First-principles data

Q: What does PET-MAD-S 1.6 (machine-learned potential) give for Pb2SeTe (Imma)?
A: The energy per atom referenced to the R-3m atomic arrangement is 13.84 meV/atom.

Q: What does DFT (PBE) give for orthorhombic TaGe<sub>2</sub> (Fddd) (remark: doubtful: it includes the strain energy of another functional's geometry)?
A: The formation energy per atom is -0.12 eV/atom.

Q: What does MACE-MPA-0 (machine-learned potential) give for orthorhombic ZrPb<sub>2</sub>SiO<sub>6</sub> (Amm2)?
A: The volume per atom is 14.1 Å³/atom.

Q: What does HSE03 give for vacancy-ordered double perovskite SnCs<sub>2</sub>Cl<sub>6</sub>?
A: The computed E<sub>g</sub> (direct) is 3.711 eV.
When SnCs2Cl6 (Fm-3m) is measured, the band gap is 3.9 eV (vacancy-ordered double perovskite).